Within r2SCAN, NaCd2InTe4 [I-42m] is found to have a lattice contribution to the thermal conductivity at room temperature, maximized over direction (Boltzmann equation, r2SCAN functional) of 1.47 W/m·K.
Within Boltzmann equation in r²SCAN+U, antipovite (Cu5O2(PO4)2) (temperature: 300) (remark: without scattering by spins) is found to have an orientation-averaged phonon thermal conductivity at room temperature from r²SCAN+U Boltzmann transport calculations of 1.53 W/m·K, a κ_lat along the lowest-conductivity axis (T = 300 K, BTE, r²SCAN+U) of 0.97 W/m·K and a ratio of maximum to minimum directional lattice thermal conductivity at room temperature from the Boltzmann transport equation with r2SCAN+U of 2.13.
dihafnium nitride [Pnnm] was studied in r2SCAN, where its compression modulus equals 200 GPa.
Within r²SCAN, for the best-conducting or the mean polarisation, cubic BaVO3 is found to have a first plasmon energy E_p (best-conducting or mean polarisation) of 1.23 eV.
Within MPB, on r²SCAN with the gap of HSE06, yttrium digermanate [P4_32_12] is found to have a minimum wavelength for anomalous GVD in a waveguide of 581 nm.
Within an optimally tuned hybrid (PBE-based, with a spin-orbit correction), Ruddlesden-Popper Ba2SnO4 [I4/mmm] is found to have an offset of the lowest direct gap above the band gap, calculated with the optimally tuned hybrid of 0.32 eV.
Within HSE06, ordered Cd0.5Zn1.5AuGaS4 [P1] is found to have a calculated bandgap energy of 2.6 eV.
Within BSE on r²SCAN, KZnBe3F9 [P-6c2] is found to have a beryllium K-edge XANES linear dichroic signal of 9.49 Mb and an energy of the first Be K-edge peak below the conduction band minimum (BSE) of 0.2 eV.